crystal, symmetry, system, functional, remark, result
rhombohedral Sn4Bi2P, R-3m, "(10-11) face, 3.7 Å film", TM, -, electron work function 4.21 eV
monoclinic K2Li2ThS4, C2/m, "(010) face, 6.2 Å film", r2SCAN meta-GGA, -, electron affinity χ 1.33 eV
Mg3Cd2HgS6, Cm, "Cu substituting for Cd (site 2 of 2), 1 in 6", r2SCAN+D4, doubtful: it includes the strain energy of another functional's geometry, substitution energy 1.87 eV
monoclinic LaPd, P21/m, -, HSEsol, -, density of states within about 0.4 eV of the Fermi energy 0.606 states/eV per atom
cubic Mn4FeRh7Si4, P-43m, -, GGA-PBEsol, -, net magnetic moment μ 1.16 μB/atom
trigonal SrRuFeO6, P312, -, GGA-PBEsol, doubtful, theoretical occupied-unoccupied gap 0.000 eV
Ti2NbZn3, P4/mmm, "(110) surface, 7.9 Å film", HSE06 hybrid DFT, -, density of states within about 0.2 eV of the Fermi energy 0.833 states/eV per atom
tetragonal Sr2MgIn7, P-4m2, "substitutional Zn impurity at the In site (site 2 of 5), 1 in 28", r2SCAN+SOC, -, substitution energy 0.06 eV
triclinic CrAu8Ag2, P-1, "(001) face, 7.6 Å film", HSE06 hybrid DFT, not the ground state, theoretical band-gap energy 0.00 eV
wurtzite MgSe, -, "substitutional Ag impurity at the Mg site, 1 in 24", OFR2, doubtful: it includes the strain energy of another functional's geometry, substitution energy 3.54 eV
tetragonal La4Ni3O8, I4/mmm, "substitutional Pt impurity at the Ni site (site 1 of 2), 1 in 6", r2SCAN meta-GGA, doubtful, spin polarization P close to the Fermi level -18.17 %
cubic MgTiCu4, F-43m, "substitutional Hf impurity at the Ti site, 1 in 4", HSE06 hybrid DFT, -, density of states within about 0.4 eV of the Fermi energy 0.424 states/eV per atom